Simulation summary

With r²SCAN+U, we obtain for Na2NiCO7P (P1, #1) a number of 2p electrons per oxygen atom in filled states of 4.9 and a barycentre of the filled part of the O 2p band referenced to the Fermi energy of -3.43 eV.
Calculations on GaAu4Ge (P2/m, #10) with r²SCAN yield a number of 5d electrons per gold atom in filled states of 9.6, a barycentre of the filled part of the Au 5d band referenced to the Fermi energy of -4.70 eV, a number of 4s electrons per gallium atom in filled states of 1.4, a barycentre of the filled part of the Ga 4s band referenced to the Fermi energy of -6.41 eV, a number of 4p electrons per gallium atom in filled states of 2.3 and a barycentre of the filled part of the Ga 4p band referenced to the Fermi energy of -4.12 eV.
With r²SCAN, we obtain for CaCuGa2Al (I-4m2) a number of 3p electrons per aluminum atom in filled states of 2.3 and a barycentre of the filled part of the Al 3p band referenced to the Fermi energy of -3.53 eV.
Calculations on CeSbOS2 (P2_1/m, #11) with r²SCAN+rVV10 yield a number of 5d electrons per cerium atom in filled states of 1.3, a barycentre of the filled part of the Ce 5d band referenced to the Fermi energy of -4.59 eV, a number of 4f electrons per cerium atom in filled states of 1.1, a barycentre of the filled part of the Ce 4f band referenced to the Fermi energy of -0.84 eV, a number of 5s electrons per antimony atom in filled states of 1.8 and a barycentre of the filled part of the Sb 5s band referenced to the Fermi energy of -9.63 eV.
With r²SCAN+U, we obtain for Na2CuInF7 (Pnma) a number of 2p electrons per fluorine atom in filled states of 5.7 and a fluorine 2p band centre (filled states only, valence band top at zero) of -2.76 eV.
With r²SCAN, we obtain for PaCe2S6 (Immm, #71) a number of 3p electrons per sulfur atom in filled states of 4.4 and a barycentre of the filled part of the S 3p band referenced to the Fermi energy of -2.84 eV.
Calculations on Ga5AuY (P4/mmm, #123) with r²SCAN yield a number of 4d electrons per yttrium atom in filled states of 2.4, a barycentre of the filled part of the Y 4d band referenced to the Fermi energy of -3.23 eV, a number of 5d electrons per gold atom in filled states of 9.4, a barycentre of the filled part of the Au 5d band referenced to the Fermi energy of -6.22 eV, a number of 4s electrons per gallium atom in filled states of 1.2 and a barycentre of the filled part of the Ga 4s band referenced to the Fermi energy of -6.44 eV.
Calculations on InNi2P (Pmmn, #59) with r²SCAN yield a number of 3p electrons per phosphorus atom in filled states of 3.7 and a barycentre of the filled part of the P 3p band referenced to the Fermi energy of -5.10 eV.
With r²SCAN, we obtain for Sr2CuTaS5 (Cmc21) a number of 3d electrons per copper atom in filled states of 9.6, a barycentre of the filled part of the Cu 3d band referenced to the Fermi energy of -2.47 eV, a number of 5d electrons per tantalum atom in filled states of 3.6, a number of 3p electrons per sulfur atom in filled states of 5.0 and a barycentre of the filled part of the S 3p band referenced to the Fermi energy of -2.91 eV.
Calculations on CrLa3C3 (Cmcm, #63) with r²SCAN yield a number of 5d electrons per lanthanum atom in filled states of 2.0, a number of 4f electrons per lanthanum atom in filled states of 0.2, a barycentre of the filled part of the La 4f band referenced to the Fermi energy of -2.00 eV, a number of 3d electrons per chromium atom in filled states of 4.9, a barycentre of the filled part of the Cr 3d band referenced to the Fermi energy of -2.37 eV and a number of 2p electrons per carbon atom in filled states of 3.2.
Calculations on Co3La4Ge8 (Pmm2, #25) with r²SCAN yield a number of 4s electrons per germanium atom in filled states of 1.4, a barycentre of the filled part of the Ge 4s band referenced to the Fermi energy of -8.51 eV, a number of 4p electrons per germanium atom in filled states of 2.8 and a barycentre of the filled part of the Ge 4p band referenced to the Fermi energy of -2.78 eV.
Calculations on PaPbNa2Cl8 (P2/m, #10) with r²SCAN+rVV10 yield a number of 3p electrons per chlorine atom in filled states of 5.4 and a chlorine 3p band centre (filled states only, valence band top at zero) of -3.75 eV.